Simulation summary

An O atom (bonded to 1 In, 2 Ga and 1 Zn; 3.93 Å from the defect) at interstitial H (charge -1; as H on metal; nearest metals Ga at 1.6 Å, Zn at 1.8 Å, Ga at 3.1 Å, In at 3.2 Å and Ga at 3.3 Å) in a-In–Ga–Zn–O with cation ratio In:Ga:Zn = 1:3:2 was studied in r²SCAN (remark: such values missed their lab check; a learned potential made the glass; usually not the lowest form at this charge; the sign means little, as η is near 1), where its ¹⁷O C_Q equals -3.17 MHz and its EFG asymmetry parameter η equals 0.94.

An O atom (bonded to 2 Ga and 1 Zn at 1.83 to 2.18 Å) in amorphous Ga-Zn-O with Ga:Zn = 1:1 (defect-free, quenched sample 4) was studied in HSE06 on r2SCAN geometries (remark: such values missed their lab check; a learned potential made the glass), where its ¹⁷O C_Q equals -6.01 MHz.

An O atom (bonded to 3 In and 1 Ga at 2.07 to 2.20 Å) in amorphous In-Ga-O with In:Ga = 2:1 (defect-free, quenched sample 4) was studied in r²SCAN (remark: such values missed their lab check; a learned potential made the glass), where its ¹⁷O C_Q equals -1.72 MHz and its EFG asymmetry parameter η equals 0.06.

Within HSE06 on r2SCAN geometries, an O atom (bonded to 3 In and 1 Zn at 1.93 to 2.20 Å) in amorphous In-Zn-O with In:Zn = 2:1 (defect-free, quenched sample 3) (remark: such values missed their lab check; a learned potential made the glass) is found to have a ¹⁷O C_Q of -2.94 MHz.

Within HSE06 on r2SCAN geometries, an O atom (bonded to 1 In, 1 Ga and 1 Zn at 1.80 to 2.10 Å) (the lower in coupling of 2 such) in a-In–Ga–Zn–O with cation ratio In:Ga:Zn = 1:1:2 (defect-free, quenched sample 8) (remark: such values missed their lab check; a learned potential made the glass) is found to have a ¹⁷O C_Q of 4.59 MHz.

Within HSE06 on r2SCAN geometries, an O atom (of a hydroxyl; neighbours Zn at 1.95 Å (which has 4 O), Zn at 2.03 Å (5 O), In at 2.40 Å (5 O); H at 0.970 Å; 0.97 Å from the defect) at interstitial H (charge -1; as a hydroxyl; nearest metals Zn at 2.5 Å, Zn at 2.5 Å, In at 2.7 Å, Ga at 2.7 Å and Zn at 3.2 Å) in a-In–Ga–Zn–O with cation ratio In:Ga:Zn = 2:1:3 (remark: such values missed their lab check; a learned potential made the glass; it may ionize in a larger cell; metals trap two of the electrons, and in HSE06 such forms are almost never as stable as charge +1) is found to have a ¹⁷O C_Q of -6.11 MHz and an EFG asymmetry parameter η of 0.59.

Within LAK on r2SCAN geometries, an O atom (bonded to 1 Ga and 3 Zn; 3.90 Å from the defect) at an O vacancy (charge 0; the missing O was bonded to 2 In, 1 Ga and 1 Zn; nearest metals In at 1.7 Å, In at 1.9 Å, Zn at 2.6 Å, Ga at 3.2 Å and Ga at 3.3 Å) in a-In–Ga–Zn–O with cation ratio In:Ga:Zn = 5:1:3 (remark: such values missed their lab check; a learned potential made the glass) is found to have a ¹⁷O C_Q of 3.18 MHz.

Within LAK on r2SCAN geometries, an O atom (bonded to 3 In; 3.81 Å from the defect) at interstitial H (charge +1; as a hydroxyl; nearest metals Zn at 2.4 Å, Ga at 2.5 Å, Zn at 2.5 Å, In at 2.9 Å and In at 3.1 Å) in a-In–Ga–Zn–O with cation ratio In:Ga:Zn = 3:2:1 (remark: such values missed their lab check; a learned potential made the glass) is found to have a ¹⁷O C_Q of 4.33 MHz.

Within LAK on r2SCAN geometries, an O atom (bonded to 2 Ga and 1 Zn; 3.26 Å from the defect) at an O vacancy with one H 3.4 Å away (charge +1; as H on metal; the missing O was bonded to 2 Ga and 1 Zn; the metals nearest to the vacant site are Ga at 1.7 Å, Ga at 2.0 Å, Zn at 2.1 Å, Ga at 3.3 Å and Zn at 3.4 Å) in amorphous Ga-Zn-O with Ga:Zn = 2:1 (remark: such values missed their lab check; a learned potential made the glass) is found to have a ¹⁷O C_Q of 5.63 MHz.

An O atom (bonded to 1 Ga and 2 Zn; 2.97 Å from the defect) at an O vacancy holding one H (charge +1; as H on metal; the missing O was bonded to 1 Ga and 2 Zn; nearest metals Ga at 1.7 Å, Zn at 1.9 Å, Zn at 3.3 Å, Zn at 3.3 Å and Ga at 3.3 Å) in amorphous Ga-Zn-O with Ga:Zn = 1:2 was studied in r²SCAN (remark: such values missed their lab check; a learned potential made the glass), where its ¹⁷O C_Q equals -5.22 MHz and its EFG asymmetry parameter η equals 0.79.

Within LAK on r2SCAN geometries, an O atom (bonded to 2 Ga and 1 Zn; 3.05 Å from the defect) at an O vacancy (charge +2; the missing O was bonded to 3 Ga; nearest metals Ga at 2.3 Å, Ga at 2.3 Å, Ga at 2.9 Å, Zn at 3.0 Å and Ga at 3.0 Å) in a-In–Ga–Zn–O with cation ratio In:Ga:Zn = 1:4:1 (remark: such values missed their lab check; a learned potential made the glass; includes a lasting rearrangement of the glass) is found to have a ¹⁷O C_Q of 4.25 MHz.

An O atom (bonded to 1 In and 3 Zn at 1.86 to 2.20 Å) in amorphous In-Zn oxide (In:Zn = 1:3) (defect-free, quenched sample 7) was studied in r²SCAN (remark: such values missed their lab check; a learned potential made the glass), where its ¹⁷O C_Q equals 3.80 MHz and its EFG asymmetry parameter η equals 0.57.

An O atom (bonded to 3 In; 3.19 Å from the defect) at interstitial H (charge -1; as a hydroxyl; nearest metals Zn at 2.3 Å, Zn at 2.5 Å, In at 2.8 Å, Zn at 3.3 Å and In at 3.3 Å) in amorphous In-Zn-O with In:Zn = 1:1 was studied in LAK on r2SCAN geometries (remark: such values missed their lab check; a learned potential made the glass; it may ionize in a larger cell; metals trap two of the electrons, and in HSE06 such forms are almost never as stable as charge +1), where its ¹⁷O C_Q equals 4.75 MHz.

An O atom (bonded to 1 In and 2 Ga at 1.83 to 2.18 Å) (the higher in coupling of 2 such) in amorphous In-Ga-O with In:Ga = 1:5 (defect-free, quenched sample 6) was studied in r²SCAN (remark: such values missed their lab check; a learned potential made the glass), where its ¹⁷O C_Q equals 5.46 MHz and its EFG asymmetry parameter η equals 0.54.

An O atom (bonded to 4 In; 3.83 Å from the defect) at interstitial H (charge +1; as a hydroxyl; nearest metals In at 2.6 Å, In at 2.6 Å, In at 2.6 Å, In at 2.8 Å and Zn at 2.8 Å) in amorphous In-Zn oxide (In:Zn = 5:1) was studied in HSE06 on r2SCAN geometries (remark: such values missed their lab check; a learned potential made the glass; includes a lasting rearrangement of the glass), where its ¹⁷O C_Q equals 1.39 MHz.

Within r²SCAN, an O atom (bonded to 1 In, 1 Ga and 1 Zn; to 1 In, 1 Ga and 2 Zn without the defect; 2.85 Å from the defect) at an O vacancy holding one H (charge +1; as H on metal; the missing O was bonded to 2 In and 2 Ga; nearest metals Ga at 1.9 Å, In at 2.3 Å, Ga at 2.5 Å, In at 2.8 Å and Ga at 3.6 Å) in a-In–Ga–Zn–O with cation ratio In:Ga:Zn = 2:3:1 (remark: such values missed their lab check; a learned potential made the glass) is found to have a ¹⁷O C_Q of 5.22 MHz and an EFG asymmetry parameter η of 0.41.

An O atom (bonded to 3 In and 1 Zn; 3.94 Å from the defect) at interstitial H (charge -1; as a hydroxyl; nearest metals In at 2.5 Å, In at 2.6 Å, Zn at 2.6 Å, Zn at 2.7 Å and Zn at 2.7 Å) in a-In–Ga–Zn–O with cation ratio In:Ga:Zn = 3:1:2 was studied in HSE06 on r2SCAN geometries (remark: such values missed their lab check; a learned potential made the glass; metals trap two of the electrons, and in HSE06 such forms are almost never as stable as charge +1; includes a lasting rearrangement of the glass), where its ¹⁷O C_Q equals -2.11 MHz.

Within HSE06 on r2SCAN geometries, an O atom (bonded to 2 In, 1 Ga and 1 Zn at 1.83 to 2.62 Å) in a-In–Ga–Zn–O with cation ratio In:Ga:Zn = 4:1:1 (defect-free, quenched sample 7) (remark: such values missed their lab check; a learned potential made the glass; the sign means little, as η is near 1) is found to have a ¹⁷O C_Q of -4.00 MHz.

Within r²SCAN, an O atom (bonded to 2 In and 2 Zn; 3.73 Å from the defect) at interstitial H (charge -1; as a hydroxyl; nearest metals Zn at 2.5 Å, Zn at 2.5 Å, Zn at 2.6 Å, Zn at 2.7 Å and In at 2.9 Å) in amorphous In-Zn oxide (In:Zn = 1:5) (remark: such values missed their lab check; a learned potential made the glass; it may ionize in a larger cell; metals trap two of the electrons, and in HSE06 such forms are almost never as stable as charge +1; includes a lasting rearrangement of the glass) is found to have a ¹⁷O C_Q of 2.12 MHz and an EFG asymmetry parameter η of 0.37.

Within HSE06 on r2SCAN geometries, an O atom (bonded to 3 Ga; 2.66 Å from the defect) at interstitial H (charge -1; as a hydroxyl; nearest metals Ga at 2.4 Å, Ga at 2.5 Å, Ga at 2.6 Å, Ga at 2.6 Å and Ga at 2.9 Å) in amorphous Ga2O3 (remark: such values missed their lab check; a learned potential made the glass; metals trap two of the electrons; includes a lasting rearrangement of the glass) is found to have a ¹⁷O C_Q of 6.27 MHz.

An O atom (bonded to 4 In; 3.39 Å from the defect) at an O vacancy holding two H (charge +2; as one H on metal and a hydroxyl; the missing O was bonded to 3 In and 1 Ga; nearest metals In at 2.1 Å, Ga at 2.2 Å, In at 2.2 Å, In at 2.5 Å and In at 3.4 Å) in amorphous In-Ga-O with In:Ga = 3:1 was studied in HSE06 on r2SCAN geometries (remark: such values missed their lab check; a learned potential made the glass), where its ¹⁷O C_Q equals -2.35 MHz.

An O atom (bonded to 3 Ga at 1.84 to 1.98 Å) in amorphous Ga-Zn oxide (Ga:Zn = 5:1) (defect-free, quenched sample 4) was studied in HSE06 on r2SCAN geometries (remark: such values missed their lab check; a learned potential made the glass), where its ¹⁷O C_Q equals 5.60 MHz.

Within r²SCAN, an O atom (bonded to 2 In and 1 Ga; 3.74 Å from the defect) at interstitial H (charge -1; as a hydroxyl; nearest metals Ga at 2.3 Å, Ga at 2.5 Å, Ga at 2.5 Å, Ga at 2.6 Å and In at 3.0 Å) in amorphous In-Ga-O with In:Ga = 1:2 (remark: such values missed their lab check; a learned potential made the glass; metals trap two of the electrons, and in HSE06 such forms are almost never as stable as charge +1; includes a lasting rearrangement of the glass) is found to have a ¹⁷O C_Q of 5.67 MHz and an EFG asymmetry parameter η of 0.43.

An O atom (neighbours Zn at 1.87 Å (which has 4 O), In at 2.04 Å (5 O), In at 2.16 Å (6 O); 2.88 Å from the defect) at an O vacancy holding one H (charge -1; as H on metal; the missing O was bonded to 3 In and 1 Ga; nearest metals In at 2.2 Å, In at 2.6 Å, Ga at 2.7 Å, In at 2.8 Å and In at 3.3 Å) in amorphous In-Ga-Zn oxide (In:Ga:Zn = 5:1:6) was studied in HSE06 on r2SCAN geometries (remark: such values missed their lab check; a learned potential made the glass; it may ionize in a larger cell; metals trap two of the electrons, and in HSE06 such forms are almost never as stable as charge +1; the sign means little, as η is near 1), where its ¹⁷O C_Q equals 3.57 MHz and its EFG asymmetry parameter η equals 0.96.

An O atom (bonded to 3 In; 2.47 Å from the defect) at interstitial H (charge -1; as H on metal; nearest metals In at 1.8 Å, In at 2.2 Å, In at 2.5 Å, Ga at 3.0 Å and Ga at 3.2 Å) in amorphous In-Ga oxide (In:Ga = 1:1) was studied in LAK on r2SCAN geometries (remark: such values missed their lab check; a learned potential made the glass; usually not the lowest form at this charge), where its ¹⁷O C_Q equals 4.34 MHz.

Within HSE06 on r2SCAN geometries, an O atom (bonded to 4 Zn; 3.16 Å from the defect) at an O vacancy holding one H (charge -1; as H on metal; the missing O was bonded to 1 Ga and 3 Zn; nearest metals Ga at 1.6 Å, Zn at 1.8 Å, Zn at 2.1 Å, Zn at 2.7 Å and Ga at 3.2 Å) in amorphous Ga-Zn oxide (Ga:Zn = 1:5) (remark: such values missed their lab check; a learned potential made the glass; metals trap two of the electrons, and in HSE06 such forms are almost never as stable as charge +1) is found to have a ¹⁷O C_Q of 4.77 MHz.

Within r²SCAN, an O atom (bonded to 3 In and 1 Ga; 3.45 Å from the defect) at interstitial H (charge +1; as a hydroxyl; nearest metals In at 2.5 Å, In at 2.5 Å, In at 2.7 Å, Zn at 3.0 Å and In at 3.3 Å) in a-In–Ga–Zn–O with cation ratio In:Ga:Zn = 2:1:2 (remark: such values missed their lab check; a learned potential made the glass) is found to have a ¹⁷O C_Q of 1.31 MHz and an EFG asymmetry parameter η of 0.71.

Within r²SCAN, an O atom (bonded to 2 Ga and 1 Zn; 1.76 Å from the defect) at interstitial H (charge -1; as a hydroxyl; nearest metals Zn at 2.4 Å, Ga at 2.4 Å, Zn at 2.5 Å, Zn at 2.6 Å and Ga at 2.6 Å) in amorphous In-Ga-Zn oxide (In:Ga:Zn = 1:3:6) (remark: such values missed their lab check; a learned potential made the glass; metals trap two of the electrons, and in HSE06 such forms are almost never as stable as charge +1; includes a lasting rearrangement of the glass) is found to have a ¹⁷O C_Q of 4.93 MHz and an EFG asymmetry parameter η of 0.55.

Within r²SCAN, an O atom (bonded to 1 In, 1 Ga and 2 Zn; 3.43 Å from the defect) at an O vacancy (charge +2; the missing O was bonded to 4 Zn; nearest metals Zn at 1.9 Å, Zn at 2.0 Å, Zn at 2.2 Å, Zn at 2.5 Å and Zn at 3.4 Å) in amorphous In-Ga-Zn oxide (In:Ga:Zn = 1:1:4) (remark: such values missed their lab check; a learned potential made the glass; includes a lasting rearrangement of the glass) is found to have a ¹⁷O C_Q of 2.35 MHz and an EFG asymmetry parameter η of 0.87.

Within HSE06 on r2SCAN geometries, an O atom (bonded to 2 In and 2 Zn; 3.53 Å from the defect) at an O vacancy with one H 2.7 Å away (charge -1; as H on metal; the missing O was bonded to 1 Ga and 2 Zn; the metals nearest to the vacant site are Ga at 1.4 Å, Zn at 1.8 Å, Ga at 2.9 Å, Zn at 3.4 Å and Ga at 3.7 Å) in reduced-density amorphous InGaZnO4 (ρ = 5.53 g cm⁻³) (remark: such values missed their lab check; a learned potential made the glass; metals trap two of the electrons, and in HSE06 such forms are almost never as stable as charge +1) is found to have a ¹⁷O C_Q of -3.62 MHz.

An O atom (bonded to 1 In, 1 Ga and 1 Zn; 3.40 Å from the defect) at interstitial H (charge +1; as a hydroxyl; nearest metals Zn at 2.4 Å, Ga at 2.4 Å, In at 2.6 Å, In at 2.6 Å and In at 2.7 Å) in a-In–Ga–Zn–O with cation ratio In:Ga:Zn = 1:2:1 was studied in LAK on r2SCAN geometries (remark: such values missed their lab check; a learned potential made the glass), where its ¹⁷O C_Q equals 2.72 MHz.

Within HSE06 on r2SCAN geometries, an O atom (bonded to 4 In at 2.09 to 2.32 Å) in amorphous In2O3 (defect-free, quenched sample 6) (remark: such values missed their lab check; a learned potential made the glass) is found to have a ¹⁷O C_Q of 5.32 MHz.